DFT results

compound & system & functional & remark & thermochemical threshold at 0 K [eV] \\
\hline
the gas-phase dissociative ionization e⁻ + ZnH(SH) → Zn(SH) + H⁺ + 2 e⁻ & - & PBE0-D3(BJ)//ωB97X-D3(BJ) & not checked against measurements & 16.82 \\
gas-phase dissociative ionization e⁻ + GaF3(NCMe) → GaF3 + MeCN⁺ + 2 e⁻ & NCMe: acetonitrile & B2GP-PLYP-D3(BJ)//ωB97X-D3(BJ) & not checked against measurements & 13.28 \\
gas-phase ion-pair formation e⁻ + MgCpBr → MgBr⁺ + Cp⁻ + e⁻ & - & PBE0-D3(BJ)//ωB97X-D3(BJ) & not checked against measurements & 9.44 \\
the gas-phase ion-pair formation e⁻ + LaCl3(OMe2) → LaCl3⁻ + Me2O⁺ + e⁻ & - & PBE0-D3(BJ)//ωB97X-D3(BJ) & not checked against measurements & 9.29 \\
gas-phase dissociative electron attachment e⁻ + ZnMe(hmds) → Zn(hmds) + CH3⁻ & hmds: bis(trimethylsilyl)amido & PBE0-D3(BJ)//ωB97X-D3(BJ) & not checked against measurements & 3.26 \\
gas-phase electron-impact dissociative ionization e + ReOCl2 → ReOCl⁺ + Cl + 2e & - & PBE0-D3(BJ)//ωB97X-D3(BJ) & not checked against measurements & 13.23 \\
gas-phase ion-pair formation e⁻ + BH3(NMe3) → BH2(NMe3)⁺ + H⁻ + e⁻ & - & PBE0-D3(BJ)//ωB97X-D3(BJ) & not checked against measurements & 8.82 \\
electron-induced heterolytic cleavage HCOCl → ClCO⁺ + H⁻ in the gas phase & - & r2SCAN-D4//ωB97X-D3(BJ) & not checked against measurements & 11.52 \\
the gas-phase dissociative ionization e⁻ + ZnMe(CF3) → ZnMe + CF3⁺ + 2 e⁻ & - & B2GP-PLYP-D3(BJ)//ωB97X-D3(BJ) & not checked against measurements & 12.21 \\
electron-induced heterolytic cleavage GeBr3I → GeBr3⁺ + I⁻ in the gas phase & - & r2SCAN-D4//ωB97X-D3(BJ) & not checked against measurements & 7.51 \\
electron-induced heterolytic cleavage SiHF3 → SiHF2⁺ + F⁻ in the gas phase & - & PBE0-D3(BJ)//ωB97X-D3(BJ) & not checked against measurements & 12.01 \\
the gas-phase dissociative ionization e⁻ + SbClBr → SbBr + Cl⁺ + 2 e⁻ & - & B2GP-PLYP-D3(BJ)//ωB97X-D3(BJ) & not checked against measurements & 16.03 \\
gas-phase dissociative electron attachment e⁻ + ZrCpMe3 → ZrCpMe2 + CH3⁻ & - & PBE0-D3(BJ)//ωB97X-D3(BJ) & not checked against measurements & 3.06 \\
SiBr2 + O⁺ + 2e⁻ channel in the electron ionization of gas-phase SiOBr2 & - & CCSD(T)//ωB97X-D3(BJ) & not checked against measurements & 18.96 \\
AsBr + Cl⁺ + 2e⁻ channel in the electron ionization of gas-phase AsClBr & - & PBE0-D3(BJ)//ωB97X-D3(BJ) & not checked against measurements & 16.15 \\
gas-phase dissociative ionization e⁻ + MgH(vinyl) → MgH + C2H3⁺ + 2 e⁻ & - & ωB97M-V//ωB97X-D3(BJ) & not checked against measurements & 11.59 \\
gas-phase dissociative electron attachment e⁻ + SiMe2(NEtMe) → SiMe2⁻ + NEtMe & - & PBE0-D3(BJ)//ωB97X-D3(BJ) & not checked against measurements & 2.39 \\
gas-phase dissociative electron attachment e⁻ + MoMe(CO)2 → MoMe(CO)⁻ + CO & - & ωB97M-V//ωB97X-D3(BJ) & not checked against measurements; a ground state's spin is unsure & 0.66 \\
gas-phase ion-pair formation e⁻ + BMe2(OMe) → BMe2⁺ + OCH3⁻ + e⁻ & - & CCSD(T)//ωB97X-D3(BJ) & not checked against measurements & 10.43 \\
the gas-phase dissociative electron attachment e⁻ + ZnClBr → ZnBr⁻ + Cl & - & r2SCAN-D4//ωB97X-D3(BJ) & not checked against measurements & 2.21 \\
gas-phase dissociative electron attachment e⁻ + TiCl3(OtBu) → TiCl2(OtBu)⁻ + Cl & - & PBE0-D3(BJ)//ωB97X-D3(BJ) & not checked against measurements & 2.72 \\
gas-phase dissociative electron attachment e⁻ + GaCl2(NMe2) → GaCl2⁻ + NMe2 & - & r2SCAN-D4//ωB97X-D3(BJ) & not checked against measurements & -0.05 \\
the gas-phase dissociative ionization e⁻ + TaCpCl4 → TaCl4⁺ + Cp + 2 e⁻ & - & ωB97M-V//ωB97X-D3(BJ) & not checked against measurements & 10.13 \\
gas-phase dissociative electron attachment e⁻ + PMe2(SMe) → PMe2 + SMe⁻ & - & PBE0-D3(BJ)//ωB97X-D3(BJ) & not checked against measurements & 1.11 \\
gas-phase dissociative electron attachment e⁻ + SiMe2(NH2) → SiMe2⁻ + NH2 & - & ωB97M-V//ωB97X-D3(BJ) & not checked against measurements & 3.00 \\
gas-phase dissociative ionization e⁻ + CMe2 → CMe⁺ + CH3 + 2 e⁻ & - & ωB97M-V//ωB97X-D3(BJ) & not checked against measurements; a ground state's spin is unsure & 11.91 \\
gas-phase dissociative ionization e⁻ + SiF4(NHMe2) → SiF4 + HNMe2⁺ + 2 e⁻ & - & PBE0-D3(BJ)//ωB97X-D3(BJ) & not checked against measurements & 8.57 \\
the gas-phase dissociative ionization e⁻ + CHCl → CCl + H⁺ + 2 e⁻ & - & ωB97M-V//ωB97X-D3(BJ) & a ground state's spin is unsure & 16.83 \\
the gas-phase ion-pair formation e⁻ + SnMe2(OMe) → SnMe2⁺ + OCH3⁻ + e⁻ & - & PBE0-D3(BJ)//ωB97X-D3(BJ) & not checked against measurements & 8.35 \\
gas-phase dissociative electron attachment e⁻ + WCpH2 → WCpH + H⁻ & - & CCSD(T)//ωB97X-D3(BJ) & not checked against measurements; a ground state's spin is unsure & 2.24 \\
gas-phase dissociative electron attachment e⁻ + IrCp(PF3) → IrCp⁻ + PF3 & - & r2SCAN-D4//ωB97X-D3(BJ) & not checked against measurements; a ground state's spin is unsure & 1.87 \\
WHCl3 + Cl⁺ + 2e⁻ channel in the electron ionization of gas-phase WHCl4 & - & ωB97M-V//ωB97X-D3(BJ) & not checked against measurements & 15.79 \\